Simulation summary

Within r2SCAN meta-GGA, Co substituting for Al at the Σ3 (111)[1-10] symmetric tilt grain boundary in CsCl-type RuAl (one solute atom per 0.62 nm²) (remark: not checked against measurements) is found to have an impurity segregation energy at the most favourable site with respect to a substitutional lattice site in bulk RuAl (negative = exothermic) of -0.19 eV.